DFT results

Formula & Space group & Method & Calculated band gap [eV] \\
\hline
ScGaIn$_{2}$N$_{4}$ & Pm & rVV10 & 0.87 \\